{"compound": "a Si vacancy near the interface of SiO2 on relaxed Si0.25Ge0.75(001)", "system": "8.0 Å into the Si0.25Ge0.75 from interface 1, at a site bonded to 3 Ge + 1 Si", "method": "r²SCAN", "remark": "one site in one model; one charge is only metastable; includes a wider rearrangement of the stack; the carrier is trapped on other atoms nearby; not converged with the cell's size; the same calculation in HSE06 missed its lab check", "transition level above valence band of Si0.25Ge0.75 (+1/0) [eV]": -0.28}